Computed values

We ran r²SCAN + T-matrix on a Sb_Si center in 3C-silicon carbide (F-43m, No. 216) (defect charge of +1) (remark: not checked against measurements; the defect's scattering is probably a little low; a charged defect's resonance can depend on the cell's size) and found that its lowest resonant phonon-scattering frequency, sharp or broad, from the scattering phase shifts is 5.0 THz.